First-principles data

HSE12 predicts that the (100) surface of TiAgAl₂ [I4̄m2, No. 119] (7.8 Å thick film) has a density of states within about 0.2 eV of the Fermi level of 0.535 states/eV per atom.
optB88-vdW gives the (110) surface of PtGe₂ (platinum digermanide) [Fm3̄m, No. 225] (10.6 Å thick film) a density of states within about 0.2 eV of the Fermi level of 0.445 states/eV per atom.
PBEsol predicts that the (101̄0) surface of AuNiBi₂ [P3̄m1, No. 164] (11.3 Å thick film) has a density of states within about 0.2 eV of the Fermi level of 0.494 states/eV per atom.
TM gives the (110) surface of Sn2SiGe2 [C2/m] (9.7 Å film) (remark: doubtful) a density of states within about 0.2 eV of the Fermi level of 0.473 states/eV per atom.
HSE06 gives Heusler Ni₂CuSb a density of states within about 0.2 eV of the Fermi level of 0.333 states/eV per atom and a mean Fermi velocity of 9.493 10⁵ m/s.
PBEsol predicts that the (101) surface of Ba₂CaCu₂ZnO₆ [P4/mmm, No. 123] (3.7 Å thick film) has a density of states within about 0.2 eV of the Fermi level of 0.504 states/eV per atom.
HSE06 predicts that a (10-10) film of Pd6Sn2Si (about 12 Å thick (on the ordered crystal's own axes), with Ag for the outermost Pd) has a density of states within about 0.2 eV of the Fermi level of 0.232 states/eV per atom.
r²SCAN+rVV10 predicts that the (110) surface of TiNi₄Al₅ [P4/mmm, No. 123] (6.0 Å thick film) has a density of states within about 0.2 eV of the Fermi level of 0.633 states/eV per atom.